DFT results

| Crystal | System | Method | Remark | Indium-115 quadrupolar coupling C_Q [MHz] |
|---|---|---|---|---|
| glassy In₂O₃ | In atom (bonded to 6 O; 2.64 Å from the defect) at interstitial H (charge -1; as H on metal; nearest metals In at 1.9 Å, In at 1.9 Å, In at 2.6 Å, In at 2.6 Å and In at 3.8 Å) | LAK on r2SCAN geometries | such values missed their lab check, which had only other elements; a learned potential made the glass; usually not the lowest form at this charge | 225 |